Crystal  Symmetry  Theory  Result
Na₂YbP₂O₇  P-1, no. 2  r2SCAN  hull distance 56 meV per atom; cohesive energy (E_coh) 5.21 eV atom⁻¹; mass density 4.09 g cm⁻³; formation enthalpy with spin-orbit coupling -2.634 eV atom⁻¹
ZnGa2Te2Se2  C2  r2SCAN+rVV10  Pugh's ductility index (B/G) 1.69; longitudinal speed of sound 3.72 km/s; vt 2.14 km/s; average sound speed v_avg 2.38 km/s; Debye temperature 236 K; minimum lattice thermal conductivity κ_min 0.49 W m⁻¹ K⁻¹
BaSrCaSeO₆  F-43m, no. 216  r2SCAN  density-of-states mass of conduction electrons 0.55 m₀; Nc at 300 K 1e+19 per cm³; energy difference between the first and second conduction bands 2.31 eV; effective hole mass 2.5 m₀; hole density-of-states effective mass 7.2 m₀; hole effective density of states (Nv) at 300 K 4.9e+20 per cm³
Sr₃RuC₄  C2/m, no. 12  r2SCAN  ε2 at 3 eV excluding the intraband (Drude) term 5.8; ε2 at 5 eV excluding the intraband (Drude) term 4.0